- Al2SiSe (space group I-42d, #122): SevenNet-l3i5 (machine-learned potential) VRH shear modulus G 20.96 GPa, Young's modulus E in the Hill approximation 56.29 GPa, C11 81.34 GPa, C12 52.37 GPa, C13 46.94 GPa, C33 82.18 GPa
- perovskite CaMoO3, Ta atom occupying a Mo lattice site, substituted fraction x = 1/8: r2SCAN+SOC density of states within about 0.4 eV of the Fermi energy 0.460 states/eV per atom
- RbLaTl2I6 (space group R3): r2SCAN+D3(BJ)-ATM computed widest DOS gap near the Fermi level EF 3.131 eV, computed highest occupied to lowest unoccupied eigenvalue gap 3.131 eV
- Ca2Cu4SiGe (space group P-3m1, #164): DFT-PBEsol volume per atom 17.7 Å³ per atom
- SbAsTe3 (space group C2/m), sheet, 1 layer: r2SCAN+D3(BJ) cleaving energy 0.39 J m⁻²
- Bi5SbTe4S5 (space group Cm): rev-vdW-DF2 volume per atom 29.8 Å³ per atom
- MgCd3S3Se (space group P3m1), neutral Cd vacancy (site 3 of 3), 32-atom cell, from the pure elements: DFT-HSE06 (remark: doubtful: it includes the strain energy of another functional's geometry) ΔEf 4.43 eV
- Ca2YLu3O8 (space group Cm): MACE-MPA-0 (machine-learned potential) K0 127 GPa
- NbV4Mn5 (space group P4/mmm): SevenNet-l3i5 (machine-learned potential) minimum optical phonon frequency ω_min at the Γ point (imaginary modes negative) 58.24 cm-1
- Au2Cu (space group P-62m), neutral Cu vacancy (site 2 of 2), 27-atom cell, Au-rich: PET-MAD-S 1.6 (machine-learned potential) ΔEf 0.41 eV
- Ca2SnTe3 (space group P-3m1, #164), (11-20) face, 13.4 Å slab: DFT-HSE06 surface energy per unit area 0.47 J m⁻²
- UWB4 (space group Cmmm, #65), Sr atom occupying a U lattice site, substituted fraction x = 1/4: DFT-PBEsol (remark: doubtful) net magnetic moment of the simulation cell (spin only) 2.403 μB, maximum atom-resolved spin moment 0.706 μB